DFT results

r²SCAN gives tetragonal Cu2NiAl3 (P4/mmm) (remark: doubtful: the k-mesh, or the interpolation on it, may be too coarse) a lattice parameter along the a axis of 2.902 Å, a cell parameter along the c axis of 8.875 Å and a mean bond length at the Ni site for 8-fold coordination of 2.476 Å.
rVV10 predicts that the (010) facet of monoclinic Na2US3 (C2/m) (17.8 Å film) has a largest atomic spin magnetic moment of 1.939 μB.
r²SCAN predicts that rhombohedral MgHfN2 (R-3m) has a cell volume per atom of 11.1 A^3/atom.
GGA-PBEsol predicts that SrMgGe3 (Cmcm) has an enthalpy of formation of -0.36 eV atom⁻¹.
GGA-PBEsol predicts that Co substituting for V in VIn2AlO6 (R3) (1 in 4) has a substitutional energy of 2.93 eV.
HSE predicts that the (11-20) facet of trigonal Sr2Ag2PBi (P3m1) (4.6 Å film) has a calculated min. direct gap of 1.133 eV.
r²SCAN+SOC predicts that Hg substituting for In in Pd7In (Fm-3m) (1 in 4) has a near-Fermi-level density of states (DOS, window half-width ≈ 0.4 eV) of 1.160 states/eV per atom.
BEEF-vdW predicts that a (100) film of YTe2 (about 11 Å thick, with Se for the outermost Te) has an E_vac − EF of 5.83 eV.
r²SCAN gives Sr(U) in hexagonal UReB3 (P63/mmc) (1 in 6) a near-Fermi-level density of states (DOS, window half-width ≈ 0.4 eV) of 0.466 states/eV per atom.
vdW-DF3-opt1 gives neutral V(In) (site 1 of 4) in triclinic In4Ga2As5Sb (P1) (24-atom cell) a calculated highest occupied to lowest unoccupied eigenvalue gap of 0.000 eV.
r²SCAN predicts that monoclinic scandium tantalate (P21) has a lattice parameter along the a axis of 5.021 Å, a lattice constant b of 5.070 Å, a cell parameter along the c axis of 5.232 Å, a mass density of 7.329 g/cm3, an avg. NN distance rNN of 2.016 Å and an angle between the a and c axes of the conventional cell of 99.49 °.
HSE predicts that triclinic NbVMnSe4 (P1) has a near-Fermi-level density of states (DOS, window half-width ≈ 0.4 eV) of 0.020 states/eV per atom and a largest atomic spin magnetic moment of 4.524 μB.
SevenNet-l3i5 (machine-learned potential) predicts that monoclinic Li2Ba2ThS5 (C2/m) has an enthalpy of formation of -1.88 eV atom⁻¹.
r²SCAN predicts that orthorhombic Ba2CaF6 (Immm) has an enthalpy of formation of -4.16 eV atom⁻¹.
MACE-MPA-0 (machine-learned potential) predicts that orthorhombic RuNiSi (Pnma) has a cell volume per atom of 11.9 A^3/atom.
HISS gives the (010) facet of monoclinic Mg3Se2Te (Cc) (6.5 Å film) (remark: doubtful: it includes the strain energy of another functional's geometry) a surface energy of 0.46 J/m^2.